Simulation summary

monoclinic TaVN2 (Cm) by DFT-r2SCAN → mean V-site bond distance (CN = 4) 1.946 Å